Calculated properties

[DFT-r2SCAN] (230) InAl3P4 surface [Pmn2_1]: surface energy γ = 0.86 J/m^2
[r²SCAN+rVV10] (001) ZnN2O2F4 surface [C2/m] (remark: may be polar): surface energy γ = 0.64 J/m^2
[r²SCAN+rVV10] Cs2HgZn2SnTe6 [C2/c], (110) surface (remark: may be polar): surface energy γ = 0.36 J/m^2
[r²SCAN+rVV10] (BF3)(PF3) [P1], (210) surface plane: surface energy γ = 0.10 J/m^2